DFT results

Within GGA-PBEsol, PtNiGeSi [Pm, monoclinic] (+1% biaxial strain in the (100) plane) is found to have a d_max from Pt to its first coordination shell of 2.903 Å and a strain along the (100) plane normal of -0.934 %.